Simulation summary

Calculations on Ga2Co3IrMn2 (P-4m2, No. 115) with r²SCAN yield a density of states within about 0.2 eV of the Fermi energy of 0.744 states/eV per atom, a spin polarisation of the electronic states near the Fermi level of -1.60 % and a max. atomic spin moment ms of 3.213 μ_B.
Calculations on Ge3Bi4 (P-43m, No. 215) (at 2 GPa) with r²SCAN yield an a of 6.026 angstrom, a theoretical density of 7.997 g/cm3, a mean NN distance of 2.744 angstrom and an average Ge-site bond length (4 nearest neighbors) of 2.744 angstrom.
Calculations on Cu8Nb (I4/mmm, No. 139) with vdW-DF2 (remark: doubtful: it includes the strain energy of another functional's geometry) yield an E_form of 0.19 eV/atom.
Calculations on AlZn3Pt4 (I4/mmm, No. 139) with HSE06 yield a B0 of 191 GPa.
Calculations on Fe3CrSe4 (P-43m, No. 215) with r²SCAN yield a density of states within about 0.2 eV of the Fermi energy of 0.403 states/eV per atom, a spin polarisation of the electronic states near the Fermi level of -20.46 % and a max. atomic spin moment ms of 3.232 μ_B.
Calculations on TiTaBa2O6 (P4/mmm, No. 123) with optB86b-vdW yield a density of states within about 0.2 eV of the Fermi energy of 0.232 states/eV per atom.
Calculations on VHf2TiO8 (C222, No. 21) (biaxial ε∥ = +1%, (100) plane) with r²SCAN yield an a of 5.391 angstrom, a cell length b of 10.14 angstrom, a cell length c of 5.557 angstrom, a theoretical density of 6.384 g/cm3, a mean NN distance of 1.966 angstrom and a minimum first-shell coordination distance d_min of V of 1.950 angstrom.
With PBEsol, we obtain for Ga2NiBa (Cmcm, No. 63) a cell volume per atom of 21.2 Å³/atom.
Calculations on Cu8V (I4/mmm, No. 139) (+1.5% strain applied along the [001] axis) with PBEsol+DMFT (remark: not the ground state) yield a maximum long-time d-shell magnetic moment in the paramagnetic phase of 2.664 μ_B and a maximum short-time (τ = 0) d-shell moment of 3.038 μ_B.
With PBEsol+SOC, we obtain for CoRh2As (I4/mmm, No. 139) a density of states within about 0.2 eV of the Fermi energy of 0.633 states/eV per atom, a max. atomic spin moment ms of 1.561 μ_B and a maximum absolute site-resolved orbital moment m_orb of 0.124 μ_B.
With RS-DDH, we obtain for SnCuCl3 (Pm, No. 6) a computed bandgap energy of 4.04 eV.
With r²SCAN, we obtain for LaNi2AsN (Cmcm) (+3% shear strain between [001] and [010]) a reflectivity at 589 nm of 45.14 %, a n(589 nm) of 2.401, an extinction coefficient κ (λ = 589 nm) of 2.437, a n(193 nm) of 2.082 and an extinction coefficient κ (λ = 193 nm) of 1.354.
With PBEsol, we obtain for Ba2Rh2Zn (Immm) a density of states within about 0.2 eV of the Fermi energy of 0.369 states/eV per atom and a structural energy difference relative to the R-3m form of 4.88 meV per atom.
Calculations on BaBiCuS3 (Cmcm) with r²SCAN yield a theoretical density of 5.810 g/cm3, a mean NN distance of 2.581 angstrom, an a of 4.083 angstrom, a cell length b of 13.48 angstrom, a cell length c of 10.51 angstrom and a mean distance between the S site and its first-shell neighbors of 2.531 angstrom.
Calculations on CdZnSeTe (R3m) with HSE06 yield a cell volume per atom of 29.0 Å³/atom.
With HSE06, we obtain for Cr2MnSiSe6 (R3, No. 146) (biaxial ε∥ = +1%, (0001) plane) an a of 6.474 angstrom, a cell length c of 17.15 angstrom, a theoretical density of 5.289 g/cm3, a mean NN distance of 2.500 angstrom, a minimum first-shell coordination distance d_min of Mn of 2.600 angstrom and a maximum first-shell Mn–neighbour separation r_max of 2.755 angstrom.
With MACE-MPA-0 (machine-learned potential), we obtain for RhTl2Cl2Br4 (C2/m, No. 12) (remark: without LO-TO splitting) a highest Γ-point phonon frequency of 259 cm^-1.
Calculations on MgCoCl3I (P1) with LDA (remark: doubtful: it includes the strain energy of another functional's geometry) yield an E_form of -1.08 eV/atom.
With HSE06, we obtain for InScN2 (P-3m1) (remark: doubtful: it includes the strain energy of another functional's geometry) an E_form of -0.92 eV/atom.
With PET-MAD-S 1.6+D3(BJ) (machine-learned potential), we obtain for ordered Cs1.5K0.5AgSb (Pm, No. 6) (remark: without LO-TO splitting) a highest Γ-point phonon frequency of 190 cm^-1.
Calculations on Co3BSn (Pm-3m, No. 221) (applied [001]–[110] shear of +1.5%) with v2-sregTM yield a density of states within about 0.2 eV of the Fermi energy of 0.702 states/eV per atom.
With PBEsol, we obtain for NaHf2N3 (P-3m1) a cell volume per atom of 12.5 Å³/atom.
With PBEsol, we obtain for Nb3Co8Pt (P3m1) (at 12 GPa) an a of 4.603 angstrom, a cell length c of 7.530 angstrom, a theoretical density of 11.36 g/cm3 and a mean NN distance of 2.401 angstrom.
Calculations on CoCuSn2 (P-3m1) with vdW-DF yield a computed bandgap energy of 0.00 eV.